HSE06 gives a nearest-neighbor Mg(Hf)–Ti(Hf) pair in baddeleyite-type hafnium oxide (spin magnetic moments of 0 and 1 μB in charge states -2 and -3, respectively) (remark: the pair isn't bound at some charges; the host also self-traps holes; such values missed their lab check) an emission bandwidth at 0 K for hole capture by a center of charge -3 of 0.57 eV.
HSE06 gives Au on Si's site next to Bi on Si's site in diamond cubic Si (Fd-3m) (net spin 3 μB at charge +1 and 2 μB at charge 0, in a metastable form at charge 0) (remark: the spin is unsure; such values missed their lab check) an emission linewidth at 0 K for electron capture by the +1 charge state of 0.08 eV and an emission bandwidth at 0 K for hole capture by a center of charge 0 of 0.08 eV.
r2SCAN predicts that a nearest-neighbor C(As)–V(Ga) pair in GaAs (gallium arsenide) (spin magnetic moments of 2 and 1 μB in charge states -2 and -3, respectively) (remark: the pair isn't bound at some charges; such values missed their lab check) has an emission linewidth at 0 K for electron capture by the -2 charge state of 0.11 eV and an emission bandwidth at 0 K for hole capture by a center of charge -3 of 0.08 eV.
DD-r²SCAN gives Nb on Zr's site in monoclinic ZrO2 (P21/c) (net spin 1 μB at charge 0 and 2 μB at charge -1) (remark: the host also self-traps holes; such values missed their lab check) an emission bandwidth at 0 K for hole capture by a center of charge -1 of 0.56 eV.
DD-r²SCAN predicts that C(La) in A-type lanthanum oxide (spin magnetic moments of 0 and 1 μB in charge states +1 and 0, respectively) (remark: one charge is never the lowest (negative U); the host also self-traps holes; such values missed their lab check) has an emission bandwidth at 0 K for hole capture by a center of charge 0 of 0.47 eV.
HISS predicts that Zr(Y) in cubic yttrium oxide (yttrium site having 6 oxygen neighbours, mean distance 2.28 Å, excess of spin-up over spin-down worth 1 μB at charge 0 and 0 μB at charge -1, charge 0 relaxed to a metastable form) (remark: the host also self-traps holes; such values missed their lab check) has an emission bandwidth at 0 K for hole capture by a center of charge -1 of 0.50 eV.
HISS gives Ca on Sn's site in rutile SnO2 (P42/mnm) (net spin 3 μB at charge +1 and 2 μB at charge 0) (remark: the spin is unsure; such values missed their lab check) an emission linewidth at 0 K for electron capture by the +1 charge state of 0.55 eV.
r2SCAN predicts that Pb(Al) in sapphire (alumina) (spin magnetic moments of 0 and 1 μB in charge states +1 and 0, respectively) (remark: such values missed their lab check) has an emission linewidth at 0 K for electron capture by the +1 charge state of 0.68 eV and an emission bandwidth at 0 K for hole capture by a center of charge 0 of 0.62 eV.
HSE06 predicts that a nearest-neighbor Hf(Si)–V(N) pair in beta-silicon nitride (3-coordinate N site, mean N–Si bond length 1.73 Å, spin-only moments 0 μB (charge +1) and 1 μB (charge 0)) (remark: such values missed their lab check) has an emission linewidth at 0 K for electron capture by the +1 charge state of 0.52 eV and an emission bandwidth at 0 K for hole capture by a center of charge 0 of 0.51 eV.
HSE06 gives P(N) in AlN (aluminum nitride) (spin magnetic moments of 1 and 0 μB in charge states +1 and 0, respectively) (remark: such values missed their lab check) an emission linewidth at 0 K for electron capture by the +1 charge state of 0.55 eV.
DD-r²SCAN predicts that Na on Ga's site in beta-Ga2O3 (C2/m) (on the Ga site with 6 O neighbours at a mean 2.00 Å, net spin 1 μB at charge +1 and 0 μB at charge 0) (remark: such values missed their lab check) has an emission linewidth at 0 K for electron capture by the +1 charge state of 0.58 eV.
HISS predicts that Be(Si) in 3C-silicon carbide (spin magnetic moments of 1 and 0 μB in charge states -1 and -2, respectively) (remark: such values missed their lab check) has an emission bandwidth at 0 K for hole capture by a center of charge -2 of 0.46 eV.
HSE06 predicts that Mo on In's site next to interstitial H in bixbyite In2O3 (Ia-3) (on the In site with 6 O neighbours at a mean 2.19 Å, net spin 1 μB at charge +3 and 2 μB at charge +2) (remark: the pair isn't bound at some charges; the host also self-traps holes; such values missed their lab check) has an emission bandwidth at 0 K for hole capture by a center of charge +2 of 0.48 eV.
DD-r²SCAN predicts that Fe on Si's site in Si2N2O (Cmc21) (net spin 4 μB at charge 0 and 5 μB at charge -1) (remark: such values missed their lab check) has an emission linewidth at 0 K for electron capture by the 0 charge state of 0.69 eV and an emission bandwidth at 0 K for hole capture by a center of charge -1 of 0.60 eV.
HISS gives Au(Cd) in CdTe (cadmium telluride) (spin magnetic moments of 1 and 0 μB in charge states 0 and -1, respectively) (remark: such values missed their lab check) an emission linewidth at 0 K for electron capture by the 0 charge state of 0.11 eV and an emission bandwidth at 0 K for hole capture by a center of charge -1 of 0.09 eV.
HSE06 gives Ag(C) in diamond (carbon) (spin magnetic moments of 2 and 3 μB in charge states +1 and 0, respectively) (remark: the spin is unsure; such values missed their lab check) an emission linewidth at 0 K for electron capture by the +1 charge state of 0.17 eV and an emission bandwidth at 0 K for hole capture by a center of charge 0 of 0.18 eV.